Computed values

formula; symmetry; system; functional; remark; result; measured
Y2TlAs3; P-6m2; -; PBE; -; average DOS within approximately ±0.2 eV of the Fermi level 0.323 states/eV per atom; -
α-titanium; No. 194; -; PBE; -; "average DOS within approximately ±0.2 eV of the Fermi level 1.092 states/eV per atom; ⟨v_F⟩ 2.714 10⁵ m/s"; -
AlB2-type niobium diboride; No. 191; +1% uniaxial deformation along [1-100]; SCAN; -; "average DOS within approximately ±0.2 eV of the Fermi level 0.331 states/eV per atom; ⟨v_F⟩ 8.365 10⁵ m/s; E(ε) − E(0) 1.601 meV atom⁻¹; σ_uniaxial (tensile > 0) 5.262 GPa"; -
C1 Ge2 Pb1 Zr2; No. 119; -; PBE; doubtful; average DOS within approximately ±0.2 eV of the Fermi level 0.464 states/eV per atom; -
Si1 Sn1; No. 194; -; r²SCAN+D3(BJ)-ATM; -; "average DOS within approximately ±0.2 eV of the Fermi level 0.472 states/eV per atom; ⟨v_F⟩ 10.60 10⁵ m/s; G_H 28.14 GPa; VRH Young's modulus 74.54 GPa; ΔE relative to Pmm2 307.7 meV atom⁻¹; Poisson's ratio (Hill) 0.324"; -
L10 AlMn; -; -; PBE; -; "average DOS within approximately ±0.2 eV of the Fermi level 0.541 states/eV per atom; ⟨v_F⟩ 4.612 10⁵ m/s; DOS spin polarization near E_F -38.97 %; highest spin moment of any atom 2.368 μ_B"; AlMn (τ, P4/mmm): ordered moment = 1.94 μB (for Mn)
Nb6 W1; No. 69; in the WMo6 lattice; PBEsol; -; average DOS within approximately ±0.2 eV of the Fermi level 1.019 states/eV per atom; -
Pd1 Th2; No. 140; -; optB86b-vdW; -; average DOS within approximately ±0.2 eV of the Fermi level 1.104 states/eV per atom; -
Fe1 Mn5 Sn2; No. 38; (010) plane strained biaxially by +1.2%; r2SCAN; -; "average DOS within approximately ±0.2 eV of the Fermi level 0.835 states/eV per atom; DOS spin polarization near E_F -33.97 %; highest spin moment of any atom 3.149 μ_B"; -
tungsten triselenide; No. 129; -; LAK; doubtful; average DOS within approximately ±0.2 eV of the Fermi level 0.288 states/eV per atom; -
Mo1 Re1 Te4; No. 187; -; PBE+D3(BJ); -; "average DOS within approximately ±0.2 eV of the Fermi level 0.562 states/eV per atom; DOS spin polarization near E_F 25.03 %; highest spin moment of any atom 0.460 μ_B"; -
Fe1 Ni1 Ru2; No. 12; (001) plane strained biaxially by -1.2%; PW91; -; "average DOS within approximately ±0.2 eV of the Fermi level 1.090 states/eV per atom; ⟨v_F⟩ 3.678 10⁵ m/s; DOS spin polarization near E_F -0.67 %; highest spin moment of any atom 2.265 μ_B"; -
Ti2V2Si3Ge; Pmm2; -3% uniaxial strain along [001]; PBEsol; -; "average DOS within approximately ±0.2 eV of the Fermi level 0.640 states/eV per atom; E(ε) − E(0) 6.720 meV atom⁻¹; σ_uniaxial (tensile > 0) -5.306 GPa"; -
Al5 Cu1 Ni1 Pt2; No. 156; +0.75% uniaxial deformation along [0001]; PBEsol; -; "average DOS within approximately ±0.2 eV of the Fermi level 0.487 states/eV per atom; σ_uniaxial (tensile > 0) 0.536 GPa"; -
Pb2TiMoO6; P4/mmm; -; PBE; -; average DOS within approximately ±0.2 eV of the Fermi level 0.291 states/eV per atom; -
Hf1 N5 Ti4; No. 87; -2.4% uniaxial deformation along [100]; PBEsol; -; average DOS within approximately ±0.2 eV of the Fermi level 0.413 states/eV per atom; -